Compound & Symmetry & Method & Formation energy per atom [eV atom⁻¹] \\
\hline
Ca2AuN & R3m, no. 160 & PET-OMAD-S (machine-learned potential) & -0.80 \\